DFT results

Calculations on Al1 B3 N4 (space group Imm2) (1.5 GPa) with PBE+D3(BJ) yield a theoretical minimum vertical band gap of 2.616 eV.
With HSE06@PBE, we obtain for an ultrathin sheet of Cd2 S1 Se1 a theoretical minimum vertical band gap of 2.672 eV.
Calculations on S (space group P3121) with PBEsol0 yield a theoretical minimum vertical band gap of 4.379 eV.
Calculations on PbHfO2S (space group P4/mmm) (at 12 GPa) with HSE06@PBE yield a theoretical minimum vertical band gap of 1.908 eV.